Computed values

* In$_3$AlNP$_3$ (space group Amm2), Ge atom occupying an Al lattice site, x_Ge = 16.7%: PBE cell parameter a 3.965 Å, unit-cell parameter b 7.969 Å, lattice constant c 11.26 Å, mean distance between the dopant and its 4 nearest neighbours 2.350 Å, relative variation of the volume per atom 0.300 %
* ZrN (space group P63/mmc), B substituting for N, under +0.8% of biaxial strain in the (0001) plane, 1 in 18: PBEsol cell parameter a 3.190 Å, lattice constant c 5.439 Å, mean distance between the dopant and its 6 nearest neighbours 2.317 Å, relative variation of the volume per atom 0.350 %
* Sn$_3$S$_2$Se$_4$ (space group P3m1): PBE+D3(BJ) cell parameter a 3.779 Å, lattice constant c 18.02 Å
* Ga2SeS, sheet: PBE cell parameter a 3.723 Å, average nearest-neighbor distance ⟨d$_{NN}$⟩ 2.428 Å, distance between the outermost atomic planes 4.722 Å, mean nearest-neighbour (NN) distance of gallium for a coordination number of 4 2.438 Å